Simulation summary

formula; system; functional; remark; NQCC C_Q for Ga-71 [MHz]
amorphous InGaZnO4 (cooled at 270 K/ps); "Ga atom (bonded to 4 O; 3.78 Å from the defect) at an O vacancy (charge +2; the missing O was bonded to 1 In, 1 Ga and 1 Zn; nearest metals Zn at 2.0 Å, In at 2.3 Å, Ga at 2.5 Å, Zn at 3.1 Å and In at 3.3 Å)"; HSE06 on r2SCAN geometries; "such values missed their lab check; a learned potential made the glass; the sign means little, as η is near 1"; -8.8